exchange reaction SiF4(g) + AlH3(g) → SiHF3(g) + AlH2F(g); ωB97X-D3(BJ); Si-H distance (new bond in the first product) 1.46 Å; Si-H Mayer bond order (new bond in the first product) 0.97; Hirshfeld charge on the Si in the first product 0.61 e; Al-F distance (new bond in the second product) 1.66 Å; Al-F Mayer bond order (new bond in the second product) 1.08; Hirshfeld charge on the Al in the second product 0.61 e
first transition state in the aqueous cleavage of the Si-H bond of Si(GeH3)(SiH3)2-H (a cluster model of SiGe) by HF, 3 further explicit waters, etchant at 1 mol/L, associative path; at this point: Si-F forms and 2 H transfers; B3LYP-D4/C-PCM; Si-H distance (bond to the leaving group) 1.488 Å; magnitude of the imaginary frequency 475 cm-1; Si-F distance (forming bond) 1.903 Å; angle between the forming bond and the bond to the leaving group 87 degrees
the first transition state in the aqueous cleavage of the Si-H bond of Si(AsH2)(SiH3)(OH)-H (a cluster model of silicon with arsenic) by OH⁻, 3 further explicit waters, etchant at 1 mol/L, associative path; at this point: Si-O forms; B3LYP-D4/C-PCM; Si-H distance (bond to the leaving group) 1.510 Å; magnitude of the imaginary frequency 139 cm-1; Si-O distance (forming bond) 2.414 Å; angle between the forming bond and the bond to the leaving group 176 degrees
intermediate in the gas-phase formation of CoH(SiHCl2)(CO)3 from Co(CO)3 and SiH2Cl2 via oxidative addition, doublet, with both the old and the new bonds, off the path; ωB97X-D3(BJ); Si-H distance (bond that the reaction breaks) 1.66 Å; Si-H Mayer bond order (bond that the reaction breaks) 0.50; Co-Si distance (bond that the reaction forms) 2.32 Å; Co-Si Mayer bond order (bond that the reaction forms) 0.65; Co-H distance (bond that the reaction forms) 1.57 Å; Co-H Mayer bond order (bond that the reaction forms) 0.45
the third transition state in the aqueous cleavage of the Si-H bond of SiF3-H by F⁻, 3 further explicit waters, etchant at 1 mol/L, associative path; at this point: Si-H breaks and 3 H transfers; B3LYP-D4/C-PCM; Si-H distance (bond to the leaving group) 1.643 Å; magnitude of the imaginary frequency 809 cm-1
gaseous SiH3(dmae), dmae: 2-dimethylaminoethoxo; PBE0-D3(BJ); Si-H distance (centre to ligand) 1.488 Å; Si-O distance (centre to ligand) 1.655 Å; Si-N distance (centre to ligand) 2.662 Å; intrinsic atomic orbital charge on the central Si 0.89 e; Bader charge on the central Si 2.87 e
reactant complex of the gas-phase insertion SiH(N(CH3)2)3 + SiH2 → CH3N(CH3)Si(N(CH3)2)(SiH3)N(CH3)CH3, multiplicity: singlet; ωB97X-D3(BJ); Si-H distance (bond that the reaction breaks) 1.48 Å; Si-H Mayer bond order (bond that the reaction breaks) 1.00; Si-Si distance (bond that the reaction forms) 3.11 Å; Si-Si Mayer bond order (bond that the reaction forms) 0.08; Si-H distance (bond that the reaction forms) 3.25 Å; Si-H Mayer bond order (bond that the reaction forms) 0.00
gaseous SiH2Br⁺, singlet, cation of: bromosilyl radical; ωB97X-D3(BJ); Si-H distance (center to ligand) 1.467 Å; Si-Br distance 2.091 Å; Br-Si-H angle 119 degrees; H-Si-H angle 122 degrees